Calculated properties

* ordered Ge$_{0.5}$Si$_{2.5}$N$_{4}$ (I$\bar{4}$), under biaxial strain of +3% in the (001) plane, other dimensions fixed: DFT-PBE avg. in-plane stress (+ = tension) 14.58 GPa
* K$_{4}$Na$_{2}$Ni$_{2}$O$_{5}$ (P4$_{2}$/mnm): PBE+U largest local magnetic moment (spin contribution) 1.600 μ_B